DFT results

K₁₀Co₄O₉ in P1 by r²SCAN+U → magnetic moment 0.00 μ_B/atom